First-principles data

| formula | symmetry | system | functional | theoretical energy gap [eV] | observed |
|---|---|---|---|---|---|
| trigonal AsB₃BiSb | P3m1 | - | HSE06@PBE | 1.02 | - |
| tetragonal C₂Hf₂NTi | I4mm | -1.5% uniaxial strain along [110] | GGA-PBE | 0.00 | - |
| monoclinic ordered Cd₀.₅Hg₀.₅S | Cm | -0.5% uniaxial strain along [100] | r²SCAN | 0.66 | - |
| tetragonal Ba₂CoHgO₄ | P4/mmm | - | GGA-PBE | 0.00 | - |
| wurtzite boron nitride | - | - | DFT-LDA | 5.06 | BN (hexagonal, P63/mmc): band gap = 6.4 eV (approximate) |
| monoclinic As₄Bi₂SeTe₈ | Cm | - | PBE+D3(BJ) | 0.24 | - |
| tetragonal As₂MnNiSr | I-4m2 | - | r²SCAN | 0.00 | - |
| cubic OPb₃Sn | Pm-3m | on the lattice of Ca3SnO | r²SCAN+rVV10 | 0.00 | - |
| cubic ordered Ba₀.₅Ca₀.₅TiO₃ | Fm-3m | - | DFT-LDA | 1.78 | - |
| trigonal Pt₃Se₅Te₃Zr | P3m1 | +2% biaxial strain in the (0001) plane | GGA-PBEsol | 0.00 | - |
| monoclinic Fe₄MnNi₁₁ | Cm | - | AM05 | 0.00 | - |
| AgThCuS3 | Cmcm | - | HSE | 2.61 | - |